Crystal	Symmetry	Theory	Remark	Phonon-limited resistivity at 373 K, xx component, along a [μΩ cm]	Phonon-limited resistivity at 373 K, yy component, along b [μΩ cm]	Phonon-limited resistivity at 373 K, zz component [μΩ cm]	xz element of the intrinsic (phonon) resistivity tensor at 373 K [μΩ cm]	ρ_ph,avg at 373 K (average over directions) [μΩ cm]
monoclinic CoGe	C2/m	RPBE + Boltzmann transport	the same calculation in r2SCAN missed its lab check	74.1	9.49	55.9	2.57	21.9